Task: estimate the HSEsol result for Zn₂₉PtTe₂₄S₆ (C2).
Answer: energy of formation -0.60 eV per atom

Task: estimate the r2SCAN result for LiMnNiSn (F4̄3m).
Answer: energy of formation -0.31 eV per atom

Task: estimate the r2SCAN result for HfAs₂O₇ (C2).
Answer: energy of formation -2.07 eV per atom

Q: What does r2SCAN give for Zr3TaPb2C3 (P3m1)?
A: The energy of formation is -0.68 eV per atom.

Task: estimate the r2SCAN result for Fe₂MnGa (P4/mmm).
Answer: energy of formation -0.11 eV per atom

Task: estimate the r2SCAN result for Ru₄Si₇ (R3).
Answer: energy of formation -0.29 eV per atom

Q: What does r2SCAN give for LiCuMgSiS₄ (P2₁)?
A: The energy of formation is -1.09 eV per atom.

Q: What does r2SCAN give for Y5TaN6 (C2/m)?
A: The energy of formation is -1.83 eV per atom.